First-principles data

W7Nb (P-4m2), +0.8% uniaxial strain along [100]; DFT-PBEsol; strain energy: 1.403 meV atom⁻¹; uniaxial stress (tension positive): 4.165 GPa